Simulation summary

According to DFT-r2SCAN, a S-for-Si substitution in 4H-carborundum (4H polytype, charge 0, Cs symmetry, local vibrational mode: the 2nd highest of 4 found about its light atoms, mostly of atoms other than the defect's S, in a phonon gap) (remark: its lab check passed, but had no case like this) has a harmonic wavenumber of 710 cm-1 and a harmonic wavenumber (³⁴S in place of ³²S at the defect's S) of 708 cm-1.

According to DFT-PBEsol, the band of the antisymmetric C-H stretch of CH3 bonded to C (4 modes per cell) at the reacting site before the step ZnEt* → Zn* + Et* (earlier: ZnEt2 dissociates at its bond to Et) on bare Ru(0001) (1.0 nm² cell) (remark: such values missed their lab check in r2SCAN+rVV10) has a harmonic wavenumber (intensity-weighted mean) of 2988 cm-1.

At the rev-vdW-DF2 level, the band of the symmetric Si-C stretch of CH3 bonded to Si (one mode per cell) at the reacting site after the step O-H* + SiMe3(NMe2) → O-SiMe3* + HNMe2 on OH/H-terminated GaAs(110) (one OH on each surface Ga, one H on each surface As) (1.4 nm² per periodic cell) (remark: the product may have lower forms) shows a harmonic wavenumber of 608 cm-1.

According to rev-vdW-DF2, the band of the antisymmetric N-H stretch of hydrogen-bonded NH2 bonded to Si (one mode per cell) at the reacting site after the step N-H* + HfCl4 → N-HfCl3* + HCl on a-Si3N4 with NH2 and NH surface densities of 4.3 and 4.3 nm⁻² (1.2 nm² per periodic cell) (remark: such values missed their lab check in r2SCAN+rVV10; one small patch, and a learned potential made the glass; the product may have lower forms) has a harmonic wavenumber of 3499 cm-1.